We ran rVV10 on Cl_Se (site 4 of 5) in Mo4ReS5Se5 (P1) (1 in 10) (remark: doubtful: the cell isn't fully relaxed) and found that its density of states N(E) averaged over approximately EF ± 0.4 eV is 0.400 states/eV per atom, its net magnetic moment of the simulation cell (spin only) is 0.000 μ_B and its maximum atom-resolved spin moment is 0.000 μ_B.
Experiment gives CaF2 (Fm-3m) a surface energy of 0.45 J/m² (298 K). When a (311)-oriented surface of cubic calcium difluoride (9.8 Å film) is calculated with SG4 (remark: doubtful: it includes the strain energy of another functional's geometry), the specific surface energy is 0.9 J/m^2.
We ran r2SCAN meta-GGA on Li_Cd (site 7 of 7) in Cd7Se5Te2 (R3m) (1 in 21) and found that its a-axis lattice constant is 4.393 Å, its length of lattice vector c is 76.17 Å, its average distance from the impurity site to the 4 nearest atoms is 2.636 Å and its atomic volume change ΔΩ/Ω0 is -0.906 %.
When Mn_Hf^0 in Hf2MnPd9 (P4/mmm) (24-atom cell, from the pure elements) is calculated with DFT (PBEsol), the E_form is 3.1 eV.
We ran HSE06 hybrid DFT on a (010)-oriented surface of Al4Cu2Ti3 (C2/m) (4.2 Å film) and found that its calculated band-gap energy is 0.0 eV.
We ran HISS on a (110)-oriented surface of Ga4Ir3Pt (P4/mmm) (6.2 Å film) (remark: doubtful: it includes the strain energy of another functional's geometry) and found that its specific surface energy is 1.9 J/m^2.
We ran r2SCAN meta-GGA on LiNaNb2Se4 (P-3m1) and found that its a-axis lattice constant is 3.543 Å and its length of lattice vector c is 14.17 Å.
When a (110)-oriented slab of Ca3Ga4Si2 (about 8 Å thick (on the ordered crystal's own axes), with Sr for the outermost Ca) is calculated with DFT (PBEsol), the mean NN distance is 2.623 Å, the z_max − z_min of the atomic positions is 6.928 Å and the nearest-neighbor distance between a substituted site and the rest of the film is 3.084 Å.
We ran r2SCAN+D3(BJ) on P_N (site 2 of 7) in AlN7Sc5Y (Cm) (1 in 14) and found that its ΔE_sub is 2.3 eV.
We ran PET-OMat-S (machine-learned potential) on CaCu2In (Pmma) and found that its formation energy is -0.2 eV atom⁻¹.
We ran BLYP on Al_i^0 in Al7Ba2Zn (P-4m2) (40-atom cell) and found that its density of states N(E) averaged over approximately EF ± 0.4 eV is 0.297 states/eV per atom.
When V_C^0 (site 4 of 4) in C8Nb3Ta5 (P4/mmm) (32-atom cell, from the pure elements) is calculated with PET-OMat-S (machine-learned potential), the E_form is 0.4 eV.
Experiment gives ZnS (β (cubic)) a band gap of 3.6 eV (direct). When zinc monosulfide (Cm) is calculated with PBE0, the calculated band-gap energy is 4.0 eV.
We ran optPBE-vdW on Ag2SnGeTe4 (Fmm2) and found that its density of states N(E) averaged over approximately EF ± 0.4 eV is 0.210 states/eV per atom.
When ClIPb (P4/nmm) is calculated with r2SCAN meta-GGA, the formation energy is -1.1 eV atom⁻¹.
When a (010)-oriented surface of GaPd2Pt3 (C2/m) (8.4 Å film) is calculated with HISS, the calculated band-gap energy is 0.0 eV.